{"formula": "gas-phase dissociation InH2(NEtMe) → InH(NEtMe) + H", "xc": "PBE0-D3(BJ)//ωB97X-D3(BJ)", "remark": "not checked against measurements", "ΔE_diss(0 K) [eV]": 2.90}
{"formula": "gas-phase dissociation TiCp(OH) → TiCp + OH", "xc": "r²SCAN-D4//ωB97X-D3(BJ)", "remark": "not checked against measurements; a ground state's spin is unsure", "ΔE_diss(0 K) [eV]": 5.46}
{"formula": "reaction SnF₄(NH₃)(g) → SnF₃(NH₃)(g) + F(g)", "xc": "r²SCAN-D4//ωB97X-D3(BJ)", "remark": "not checked against measurements", "ΔE_diss(0 K) [eV]": 4.74}
{"formula": "gas-phase dissociation BH(OMe)2 → B(OMe)2 + H", "xc": "B2GP-PLYP-D3(BJ)//ωB97X-D3(BJ)", "remark": "not checked against measurements", "ΔE_diss(0 K) [eV]": 4.48}
{"formula": "gas-phase dissociation HfCpH2 → HfH2 + Cp", "xc": "r²SCAN-D4//ωB97X-D3(BJ)", "remark": "not checked against measurements", "ΔE_diss(0 K) [eV]": 4.72}
{"formula": "loss of CO from YCl₃(CO) to give YCl₃ in the gas phase", "xc": "r²SCAN-D4//ωB97X-D3(BJ)", "remark": "not checked against measurements", "ΔE_diss(0 K) [eV]": 0.64}
{"formula": "loss of SH from SnH₃(SH) to give SnH₃ in the gas phase", "xc": "ωB97M-V//ωB97X-D3(BJ)", "remark": "not checked against measurements", "ΔE_diss(0 K) [eV]": 3.09}
{"formula": "gas-phase dissociation Mo(iPrCp)2 → Mo(iPrCp) + iPrCp", "xc": "PBE0-D3(BJ)//ωB97X-D3(BJ)", "remark": "not checked against measurements", "ΔE_diss(0 K) [eV]": 5.42}
{"formula": "gas-phase dissociation AlMe2(GeH3) → AlMe(GeH3) + CH3", "xc": "r²SCAN-D4//ωB97X-D3(BJ)", "remark": "not checked against measurements", "ΔE_diss(0 K) [eV]": 3.18}
{"formula": "gas-phase dissociation TeCl(NEtMe) → TeCl + NEtMe", "xc": "B2GP-PLYP-D3(BJ)//ωB97X-D3(BJ)", "remark": "not checked against measurements", "ΔE_diss(0 K) [eV]": 2.00}
{"formula": "gas-phase dissociation PHMe2 → PMe2 + H", "xc": "ωB97M-V//ωB97X-D3(BJ)", "remark": "not checked against measurements", "ΔE_diss(0 K) [eV]": 3.39}
{"formula": "gas-phase dissociation Zn(NHMe)2 → Zn(NHMe) + NHMe", "xc": "B2GP-PLYP-D3(BJ)//ωB97X-D3(BJ)", "remark": "not checked against measurements", "ΔE_diss(0 K) [eV]": 3.25}
{"formula": "gas-phase dissociation InMe2(NH2) → InMe2 + NH2", "xc": "r²SCAN-D4//ωB97X-D3(BJ)", "remark": "not checked against measurements", "ΔE_diss(0 K) [eV]": 3.04}
{"formula": "reaction GaH₂(g) → GaH(g) + H(g)", "xc": "r²SCAN-D4//ωB97X-D3(BJ)", "remark": "not checked against measurements", "ΔE_diss(0 K) [eV]": 1.84}
{"formula": "the gas-phase dissociation HfH(NMe2)2 → HfH(NMe2) + NMe2", "xc": "ωB97M-V//ωB97X-D3(BJ)", "remark": "not checked against measurements; the spin-orbit correction may lower a closed shell slightly too much", "ΔE_diss(0 K) [eV]": 3.93}
{"formula": "gas-phase dissociation SiMe3(SMe) → SiMe3 + SMe", "xc": "B2GP-PLYP-D3(BJ)//ωB97X-D3(BJ)", "remark": "not checked against measurements", "ΔE_diss(0 K) [eV]": 3.81}
{"formula": "reaction CBr₂I(g) → CBrI(g) + Br(g)", "xc": "ωB97M-V//ωB97X-D3(BJ)", "remark": "not checked against measurements", "ΔE_diss(0 K) [eV]": 2.36}
{"formula": "the gas-phase dissociation GaMe3(CO) → GaMe3 + CO", "xc": "PBE0-D3(BJ)//ωB97X-D3(BJ)", "remark": "not checked against measurements", "ΔE_diss(0 K) [eV]": 0.18}
{"formula": "reaction SiClBrI(g) → SiBrI(g) + Cl(g)", "xc": "ωB97M-V//ωB97X-D3(BJ)", "remark": "not checked against measurements", "ΔE_diss(0 K) [eV]": 2.82}
{"formula": "loss of OAc from TiCl₃(OAc) to give TiCl₃ in the gas phase", "xc": "r²SCAN-D4//ωB97X-D3(BJ)", "remark": "not checked against measurements", "ΔE_diss(0 K) [eV]": 4.05}
{"formula": "the gas-phase dissociation C2H3Cl → C2H3 + Cl", "case": "parent molecule: chloroethylene", "xc": "CCSD(T)//ωB97X-D3(BJ)", "remark": "not checked against measurements", "ΔE_diss(0 K) [eV]": 3.98}
{"formula": "gas-phase dissociation SiMeBr → SiBr + CH3", "xc": "CCSD(T)//ωB97X-D3(BJ)", "remark": "not checked against measurements", "ΔE_diss(0 K) [eV]": 3.07}
{"formula": "reaction TiF(OH)₂(g) → Ti(OH)₂(g) + F(g)", "xc": "ωB97M-V//ωB97X-D3(BJ)", "remark": "not checked against measurements", "ΔE_diss(0 K) [eV]": 6.34}
{"formula": "reaction MoSCl₂(g) → MoSCl(g) + Cl(g)", "xc": "r²SCAN-D4//ωB97X-D3(BJ)", "remark": "not checked against measurements", "ΔE_diss(0 K) [eV]": 4.22}
{"formula": "loss of CO from MoBr(CO) to give MoBr in the gas phase", "xc": "ωB97M-V//ωB97X-D3(BJ)", "remark": "not checked against measurements", "ΔE_diss(0 K) [eV]": 1.30}
{"formula": "reaction GeHF₂Cl(g) → GeF₂Cl(g) + H(g)", "xc": "ωB97M-V//ωB97X-D3(BJ)", "remark": "not checked against measurements", "ΔE_diss(0 K) [eV]": 3.46}
{"formula": "the gas-phase dissociation IrF3(NH2) → IrF3 + NH2", "xc": "PBE0-D3(BJ)//ωB97X-D3(BJ)", "remark": "not checked against measurements", "ΔE_diss(0 K) [eV]": 3.19}
{"formula": "gas-phase dissociation RhMe(CO)4 → Rh(CO)4 + CH3", "xc": "PBE0-D3(BJ)//ωB97X-D3(BJ)", "remark": "not checked against measurements", "ΔE_diss(0 K) [eV]": 1.91}
{"formula": "reaction MgF(NH₂)(g) → Mg(NH₂)(g) + F(g)", "xc": "PBE0-D3(BJ)//ωB97X-D3(BJ)", "remark": "not checked against measurements", "ΔE_diss(0 K) [eV]": 5.83}
{"formula": "loss of C₂H₄ from Fe(C₂H₄)(CO)₄ to give Fe(CO)₄ in the gas phase", "xc": "r²SCAN-D4//ωB97X-D3(BJ)", "remark": "not checked against measurements; the double hybrid and the other functionals disagree; a ground state's spin is unsure", "ΔE_diss(0 K) [eV]": 1.38}
{"formula": "gas-phase dissociation IrCp(CO)(PH3) → Ir(CO)(PH3) + Cp", "xc": "r²SCAN-D4//ωB97X-D3(BJ)", "remark": "not checked against measurements", "ΔE_diss(0 K) [eV]": 3.83}
{"formula": "gas-phase dissociation FeCpCl(CO) → FeCp(CO) + Cl", "xc": "B2GP-PLYP-D3(BJ)//ωB97X-D3(BJ)", "remark": "not checked against measurements; a ground state's spin is unsure; spin-contaminated", "ΔE_diss(0 K) [eV]": 3.54}